Calculated properties

rhombohedral RbBiSTe [R3m] by PBEsol (remark: doubtful) => hole mass (harmonic mean over directions) 0.845 m_e
trigonal Si3C [P3m1], at 6 GPa by LDA => density of states within about 0.4 eV of the Fermi level 0.210 states/eV per atom
orthorhombic ordered Ge0.75Si0.25O2 [Pmmm] by PBEsol => volume 9.0 Å³ per atom
monoclinic ordered AgGaSe0.5S0.5Te [C2], +1% biaxial strain in the (001) plane by HSE06 => lattice constant a 12.94 Å, lattice constant b 6.362 Å, lattice constant c 5.971 Å, density 5.499 g/cm³, mean distance to the nearest neighbour 2.489 Å, shortest distance from Se to its first shell of neighbours 2.445 Å
SnHf2SiO8 [Cmmm] by PBEsol => mean electron mass 0.39 electron masses
LaHfCu2 [P4/mmm] by r²SCAN (remark: without LO-TO splitting) => top optical phonon 164 cm⁻¹
tetragonal Cs2SrZnI2Br4 [I4/mmm] by HSE06 => computed band gap 3.54 eV
rhombohedral ZrSc3Mo6Cr2 intermetallic [R3m] by BEEF-vdW => energy of formation 0.01 eV per atom
LiYS2 [I41/amd], +0.8% biaxial strain in the (001) plane by PBEsol => volume 20.1 Å³ per atom
monoclinic Ti2ZrC (titanium zirconium carbide) [C2/m] by rev-vdW-DF2 => lowest optical phonon at the zone centre (negative if imaginary) 22.92 cm⁻¹
ScVO2Br2 [Pmm2] by optB88-vdW => net moment 0.33 μB per atom
tetragonal NbRuSi (niobium ruthenium silicide) [P4/nmm], on the lattice of NbCoSi by TPSS => density of states within about 0.2 eV of the Fermi level 0.690 states/eV per atom
SrPdZn3 [I4mm] by PBEsol => elastic constant C33 82.66 GPa, elastic constant C44 26.90 GPa, Drude plasma energy (mean over directions) 5.681 eV, Drude plasma energy (in the basal plane) 6.151 eV, Drude plasma energy (along c) 4.597 eV, resistivity times mean free path, ρλ (mean over directions) 12.30 10⁻¹⁶ Ω m²
tetragonal Sc2HfCu intermetallic [P4/mmm], +1% uniaxial strain along [001], other dimensions held by r²SCAN => mean distance to the nearest neighbour 2.909 Å, shortest distance from Sc to its first shell of neighbours 2.824 Å, longest distance from Sc to its first shell of neighbours 3.446 Å
orthorhombic B4NP2As [Pmm2] by PET-OMAD-S (machine-learned potential) => bulk modulus 177 GPa
tetragonal GdSnN (gadolinium tin nitride) [P4/nmm] by PBEsol+SOC => net moment 2.18 μB per atom